Calculated properties

1. amorphous SiO2 bearing 4.1 silicon-bound CH3 groups per square nanometer, C atom (in C5H10O2; bonded to 4 C) of reacted tBuCOOH (turned into C6H13O2 (with CH3 from the slab, on Si)), surface coverage 0.69 nm⁻²: r2SCAN on r2SCAN+rVV10 geometries (remark: one small patch, and a learned potential made the glass; other products may be lower) ground-state q_Bader(C) 0.09 e, Q_Bader of C (final state, incl. core-hole charge) -0.97 e, Bader electrons gained by the adsorbate upon core-hole creation (overestimates the charge transfer) 0.20
2. Ru(0001)-p(2×2)-O (θ = 1/4, hcp sites), C atom (in CH3; bonded to 3 H, and to Ru of the surface) of the adsorbed product of the step Pt(MeCp)Me3 → Pt(MeCp)Me2* + Me*, surface coverage 0.99 nm⁻²: r2SCAN on r2SCAN+rVV10 geometries (remark: the product may have lower forms) ground-state q_Bader(C) -0.28 e, Q_Bader of C (final state, incl. core-hole charge) -1.13 e, Bader electrons gained by the adsorbate upon core-hole creation (overestimates the charge transfer) 0.70